With r²SCAN+rVV10, we obtain for the reaction NH3(g) → NH2* + H* (dissociative adsorption; NH2 goes to the Ga atom and H to the N atom) at two top atoms that surface each other across a trough (bare Ga and bare N) on clean GaN(10-10) (1.32 nm² cell) a d(N–Ga) at the TS (bond formed) of 1.97 Å, a d(H–N) at the TS (bond formed) of 1.29 Å, a TS bond length of the N–H bond that is cleaved of 1.33 Å and a lower bound on the imaginary vibrational wavenumber of the transition state of 1103 cm⁻¹.